Calculated properties

Within DFT-PBE, the point defect Ta_W in Ge2W in I4/mmm (20% Ta doping) is found to have an average DOS within approximately ±0.4 eV of the Fermi level of 0.324 states/eV per atom.

Within DFT (r2SCAN), the point defect Fe_Ni (9-fold site) in Al5Ni2 in P63/mmc (site fraction 1/8) is found to have an average DOS within approximately ±0.4 eV of the Fermi level of 0.324 states/eV per atom.

Ge2PdPt in Pmn21 was studied in DFT-PBE, where its average DOS within approximately ±0.4 eV of the Fermi level equals 0.297 states/eV per atom.

Co4Fe3 in I4mm was studied in DFT (r2SCAN), where its average DOS within approximately ±0.4 eV of the Fermi level equals 0.605 states/eV per atom, its spin polarization around the Fermi energy equals -58.25 % and its largest atomic spin magnetic moment equals 2.887 μB.

Al4CoNi3 in R-3m was studied in RPBE, where its average DOS within approximately ±0.4 eV of the Fermi level equals 0.519 states/eV per atom.

Within DFT-PBEsol, Nb6PbSi in Pm-3 (remark: doubtful: the average over energy may be far from the value at the Fermi level itself, and can even change the other way) is found to have an average DOS within approximately ±0.4 eV of the Fermi level of 0.986 states/eV per atom.

GaGeTa6 in Pm-3 was studied in PW91, where its average DOS within approximately ±0.4 eV of the Fermi level equals 1.077 states/eV per atom.

Within DFT-PBEsol, the point defect Al_Li (next to 4 Ag and 4 Li) in Ag2BiLi4Pb in R3m (site fraction 1/16) is found to have an average DOS within approximately ±0.4 eV of the Fermi level of 0.178 states/eV per atom.

Within DFT-PBE, a 2D slab of Ge2RhTe6V (remark: doubtful) is found to have an average DOS within approximately ±0.4 eV of the Fermi level of 0.381 states/eV per atom and a spin polarization around the Fermi energy of 76.90 %.

Within DFT (r2SCAN), the point defect Zn_Si (next to 6 Si, 2 Ta, 1 Ti and 3 W) in Si4TaTiW2 in Pmm2 (25% Zn doping) is found to have an average DOS within approximately ±0.4 eV of the Fermi level of 0.536 states/eV per atom.

Within DFT-PBE, the point defect V_Mo^{×} in A15 Mo3Si in Pm-3n (32-atom simulation cell) is found to have an average DOS within approximately ±0.4 eV of the Fermi level of 0.536 states/eV per atom.

K2ZrWO6 in P4/mmm was studied in DFT-PBE (remark: doubtful), where its average DOS within approximately ±0.4 eV of the Fermi level equals 0.079 states/eV per atom.